DFT results

Calculations on a surface Hf atom (bonded to 5 O, and to Cl of the adsorbate; 0.7 Å below the adsorbate-free surface's top heavy atom) beside reacted TaCl5 (split into Cl4Ta (on Hf and O) and Cl (on Hf)) on clean m-HfO2(001) (adsorption density 0.95 nm⁻²) with PBEsol ΔSCF on r²SCAN+rVV10 geometries (remark: its lab check passed, but had no case like this; the surface is metastable, as it has a lower form; its calibration, in a metal, may not carry over; other products may be lower; less sure for a transition metal in a compound) yield a Hf 4f7/2 binding energy (referenced to the vacuum level of the adsorbate-free surface, calibrated to one measured line) of 21.94 eV.